Computed values

compound & space group & functional & density of states within about 0.2 eV of the Fermi level [states/eV per atom] & spin polarisation near the Fermi level [%] & largest spin moment on one atom [μB] \\
\hline
VMoS4 & P-6m2, hexagonal & r2SCAN+rVV10 & 0.120 & -51.55 & 0.999 \\